OH-terminated amorphous HfO2 (6.7 OH nm⁻²), reaction O-H* + HfCp2Cl2 → O-Hf(C5H5)Cl2* + CpH (HfCp2Cl2 = dichlorobis(cyclopentadienyl)hafnium) at a full inhibitor layer of aniline (bound by aniline + OH* → C6H6N* + H2O; 4.2 per nm²), less one molecule per cell,, 1.19 nm² cell, gas at 10 Pa by transition-state theory on ωB97M-V//r2SCAN+rVV10 (remark: not checked against measurements; from a constrained structure, not a true saddle; one patch of a glass that a learned potential made; other bonds change too; with estimated vibrations) => log₁₀ of the net reaction rate per surface site (s⁻¹) at 150 °C, side reactions ignored -19.0, log₁₀ of the net reaction rate per surface site (s⁻¹) at 250 °C, side reactions ignored -15.8, log₁₀ of the net reaction rate per surface site (s⁻¹) at 350 °C, side reactions ignored -13.6
OH-terminated amorphous SiO2 (4.1 OH nm⁻²), reaction Ru(acac)2(CO)2 → Ru(acac)2(CO)* + CO (Ru(acac)2(CO)2 = bis(acetylacetonato)dicarbonylruthenium), 1.45 nm² cell, gas at 10 Pa by transition-state theory on HSE06-D3(BJ)//r2SCAN+rVV10 (remark: r2SCAN+rVV10 missed its lab check on sticking probabilities; one patch of a glass that a learned potential made; the slab has a lower form; with estimated vibrations) => log₁₀ of the net reaction rate per surface site (s⁻¹) at 150 °C, side reactions ignored -10.6, log₁₀ of the net reaction rate per surface site (s⁻¹) at 250 °C, side reactions ignored -9.3, log₁₀ of the net reaction rate per surface site (s⁻¹) at 350 °C, side reactions ignored -8.4, log₁₀ of the net reaction rate per surface site (s⁻¹) at 450 °C, side reactions ignored -7.8
Si-H/NH-terminated β-Si3N4(0001) (6.0 and 6.0 nm⁻², respectively), reaction Si-H* + RuO4 → Si-(RuO4·H)*, 1.50 nm² cell, gas at 10 Pa by transition-state theory on HSE06-D3(BJ)//r2SCAN+rVV10 (remark: r2SCAN+rVV10 missed its lab check on sticking probabilities; an electron probably moves on adsorption) => log₁₀ of the net reaction rate per surface site (s⁻¹) at 150 °C, side reactions ignored 3.7, log₁₀ of the net reaction rate per surface site (s⁻¹) at 250 °C, side reactions ignored 3.2, log₁₀ of the net reaction rate per surface site (s⁻¹) at 350 °C, side reactions ignored 2.9, log₁₀ of the net reaction rate per surface site (s⁻¹) at 450 °C, side reactions ignored 2.7
OH-terminated amorphous Al2O3 (7.2 OH nm⁻²), reaction O-H* + MoCl5 → O-MoCl4* + HCl at a full inhibitor layer of methanethiol (bound by MeSH + OH* → CH3S* + H2O; 4.5 per nm²), 1.11 nm² cell, gas at 10 Pa by transition-state theory on HSE06-D3(BJ)//r2SCAN+rVV10 (remark: not checked against measurements; one patch of a glass that a learned potential made; the slab has a lower form; with estimated vibrations) => log₁₀ of the net reaction rate per surface site (s⁻¹) at 250 °C, side reactions ignored -8.3, log₁₀ of the net reaction rate per surface site (s⁻¹) at 400 °C, side reactions ignored -6.8, log₁₀ of the net reaction rate per surface site (s⁻¹) at 550 °C, side reactions ignored -6.0
bare Ru(0001), reaction [C4H7O]* + HfCp(NMe2)3 → NMe2* + [C4H7O]Hf(C5H5)(NMe2)2* (HfCp(NMe2)3 = (cyclopentadienyl)tris(dimethylamido)hafnium) at a full inhibitor layer of butanal (bound by butanal → C4H7O* + ½ H2; 3.8 per nm²), 1.57 nm² cell, gas at 10 Pa by transition-state theory on rev-vdW-DF2//r2SCAN+rVV10 (remark: not checked against measurements; a product has no bond to the surface, and might desorb; an unconfirmed saddle; with estimated vibrations) => log₁₀ of the net reaction rate per surface site (s⁻¹) at 150 °C, side reactions ignored -32.4, log₁₀ of the net reaction rate per surface site (s⁻¹) at 250 °C, side reactions ignored -27.5, log₁₀ of the net reaction rate per surface site (s⁻¹) at 350 °C, side reactions ignored -24.2
clean W(110) surface, reaction C2H5S* → C2H5* + S* at a full inhibitor layer of ethanethiol (bound by EtSH → C2H5S* + ½ H2; 6.1 per nm²), 1.48 nm² cell by transition-state theory on rev-vdW-DF2//r2SCAN+rVV10 (remark: r2SCAN+rVV10 missed its lab check on layers' densities and losses; other bonds change too; the loss may only thin the layer; the product can fall back, so it assumes a further step that takes 1 s; the products may lie far above their lowest places) => log₁₀ of the net reaction rate per surface site (s⁻¹) at 150 °C, side reactions ignored 3.2, log₁₀ of the net reaction rate per surface site (s⁻¹) at 250 °C, side reactions ignored 2.6, log₁₀ of the net reaction rate per surface site (s⁻¹) at 350 °C, side reactions ignored 2.2, log₁₀ of the net reaction rate per surface site (s⁻¹) at 450 °C, side reactions ignored 1.9